Calculated properties

Calculations on BaCaMn2O5 [#123] with r²SCAN+U and HSE06 yield an electronic permittivity of 4.95, an ionic permittivity of 12.1, a refractive index of 2.22, a birefringence of 0.179, a reflectance below the gap of 0.144 and an electronic polarisability of 15.2 Å³ per formula unit.

Calculations on P3-type NaVS2 with r²SCAN yield a rms displacement along one axis at 0 K (Na) of 0.069 Å, a rms displacement along one axis at 0 K (V) of 0.047 Å and a rms displacement along one axis at 0 K (S) of 0.051 Å.